Calculated properties

Calculations on an F atom (bonded to Si of the surface; one of 3 alike) of reacted SF6 (split into F3S (on Co) and 3 × F (on Si)) on bare CoSi2(111), ending in a Si-Co-Si trilayer (coverage 0.91 per nm²) with RPBE ΔSCF on r2SCAN+rVV10 geometries (remark: not checked against measurements; other products may be lower) yield a core-level F 1s binding-energy shift (relative to F bonded to S in gaseous SF6, after adding the adsorbate-free surface's work function) of -4.84 eV.